DFT results

Formula  Symmetry  Case  Method  Remark  Effective mass of electrons [m_e]  experimental value
orthorhombic AlGaSiO<sub>5</sub>  Cmc2<sub>1</sub>, No. 36  -  rev-vdW-DF2  -  0.41  -
triclinic CuS<sub>2</sub>C<sub>2</sub>O<sub>6</sub>F<sub>6</sub>  P-1, No. 2  two-dimensional structure, 1 layer thick  HSE06+D3(BJ)  doubtful  4.89  -
trigonal tin(IV) oxide  P-3m1, No. 164  -  r2SCAN meta-GGA  -  0.29  SnO2 (P42/mnm): electron mass = 0.3 m_e (density-of-states)
Th2NSbO  I-4m2  -  DFT (PBEsol)  doubtful  0.20  -